Computed values

With r²SCAN, we obtain for BiSbAsP in P1 a mean distance from P to its 6 nearest neighbours of 3.003 Å. With r²SCAN, we obtain for Au substituting for Ni (next to 4 Co, 2 Fe, 2 Mn and 4 Ni) in MnFeCo2Ni4 in P-4m2 (1 in 16) a substitution energy of 0.47 eV. With r²SCAN, we obtain for a neutral Ti vacancy defect (site 3 of 7) in WTi$_{7}$Si$_{5}$Ge$_{3}$ in Pm (vs. pure elements, 32 atoms/cell) (remark: doubtful: it includes the strain energy of another functional's geometry) a defect formation energy of 1.90 eV. Calculations on a neutral Mg vacancy defect (8-fold site) in Sr$_{4}$Mg$_{3}$Al in P4/mmm (supercell size: 32 atoms) with GGA-PBEsol yield a density of states within about 0.4 eV of the Fermi level of 0.784 states/eV per atom. With r²SCAN, we obtain for a Te atom occupying a Br lattice site (5-fold site) in CsBeBr$_{3}$ in C2/m (on 1 of 24 sublattice sites) a computed widest gap near the Fermi level of 3.243 eV and a computed gap between filled and empty levels of 0.826 eV. Calculations on a Sb atom occupying a Sn lattice site in a sheet of SnGeSe$_{4}$ (on 1 of 4 sublattice sites) with LDA (remark: doubtful: it includes the strain energy of another functional's geometry) yield a substitution energy of 0.46 eV. With HISS, we obtain for a (100) film of Ta3Mo (about 9 Å thick ({110} on the underlying cubic axes), with W for the outermost Mo) a density of states within about 0.2 eV of the Fermi level of 0.745 states/eV per atom. With vdW-DF-C09, we obtain for ZrMnGe (010) in Pnma (slab thickness = 3.7 Å) a computed band gap of 0.00 eV. Calculations on Zr$_{4}$MoIn$_{3}$ in P4/mmm with r2SCAN+SOC yield a density of states within about 0.4 eV of the Fermi level of 0.607 states/eV per atom. Calculations on Al substituting for Si (5-fold site) in Sr2Au4ZnSi3 in C222 (1 in 9) with HSE yield a substitution energy of -0.45 eV. Calculations on Y$_{3}$NiGa$_{3}$Sn$_{2}$ (10$\bar{1}$0) in P$\bar{6}$2m (slab thickness = 18.7 Å) with SOGGA yield a computed band gap of 0.00 eV. With MACE-MPA-0 (machine-learned potential), we obtain for Y$_{3}$Ag$_{2}$Al$_{7}$ in R$\bar{3}$m a bulk modulus of 83 GPa. Calculations on RuCoGaGe (110) in F$\bar{4}$3m (slab thickness = 6.2 Å) with GGA-PBEsol yield a work function of 4.88 eV. Calculations on a B atom occupying a Si lattice site in wurtz-stannite Cu$_{2}$FeSiS$_{4}$ (on 1 of 4 sublattice sites) with BEEF-vdW (remark: doubtful: the moment doesn't fit the electron count, so bands are partly filled on this k-mesh) yield a net spin moment of the cell of 16.7 μB and a largest spin moment on one atom of 3.249 μB. With r²SCAN, we obtain for a neutral Ni vacancy defect (next to 2 Ni, 2 Pd and 6 Si) in PdNi$_{7}$Ge$_{2}$Si$_{6}$ in Pm (vs. pure elements, 32 atoms/cell) a defect formation energy of 2.24 eV. With r²SCAN, we obtain for WVO$_{4}$ in Pmn2$_{1}$ a volume of 10.6 Å³ per atom. With r²SCAN, we obtain for TaPt$_{2}$ (110) in I4/mmm (slab thickness = 11.9 Å) a surface energy of 1.93 J/m². With r²SCAN, we obtain for a neutral N vacancy (site 7 of 7) in Zr3Nb4N7 in Cm (42-atom cell) a mean outward shift of the defect site's first shell of neighbours of 0.005 Å and a largest shift of a host atom of 0.274 Å. Calculations on a neutral As-on-Au antisite in CaAuAs in P63mc (24-atom cell) with HSE yield a computed gap between filled and empty levels of 0.000 eV. Calculations on Cd$_{4}$ZnSSe$_{4}$ in R3m with mBEEF yield a computed band gap of 1.31 eV. With GGA-PBEsol, we obtain for W substituting for Mo in Rb2MoO2S2 in C2/c (1 in 4) (remark: doubtful: two programs disagree under PBEsol) a substitution energy of -0.42 eV. With GGA-PBEsol, we obtain for InAl$_{3}$N$_{4}$ (11$\bar{2}$0) in R3m (slab thickness = 6.4 Å) a surface energy of 1.84 J/m². Calculations on Al$_{13}$Ge$_{2}$P$_{10}$Sb$_{5}$ in P1 (close dopant pair) with r²SCAN yield a shortest distance between the two Ge atoms of 3.864 Å. With optB88-vdW, we obtain for a Pb atom occupying an Al lattice site (site 2 of 6) in AgCu$_{3}$Al$_{6}$ in P3m1 (on 1 of 18 sublattice sites) (remark: doubtful: it includes the strain energy of another functional's geometry) a substitution energy of 1.12 eV.